DFT results

At the hybrid DFT (HSE06) level, the (112̄0) surface plane of FeTaGe (No. 186) (film thickness 8.1 Å) shows a computed bandgap energy of 0.00 eV.

According to DFT (r2SCAN), AlZr₂C (No. 63) has a computed bandgap energy of 0.00 eV.